First-principles data

Calculations on a 2D slab of CdPSe2S (C2/m, No. 12) (thickness of 2 layers) with HSE06+D3 yield a VBM depth below vacuum of 6.4 eV.

Calculations on CaAg6Al6 (C2/m, No. 12) with LDA yield a density of electronic states g(E) within roughly 0.4 eV on either side of the Fermi level of 0.295 states/eV per atom.